Calculated properties

At the r²SCAN level, SnPt6Y in P4/mmm shows an ε2^inter(0.5 eV) of 22, an ε2^inter(0.75 eV) of 27, an ε2^inter(1 eV) of 24, an ε2^inter(1.25 eV) of 27, an ε2^inter(1.5 eV) of 36 and an ε2^inter(2 eV) of 28.
At the r²SCAN level, Ru2CaAsP in I4mm shows an ε2^inter(3 eV) of 13 and an ε2^inter(5 eV) of 10.